Computed values

InGaAlAs3 (No. 8), ε_[001] = -1%, uniaxial / DFT-PBEsol / electron band mass 0.04 m_0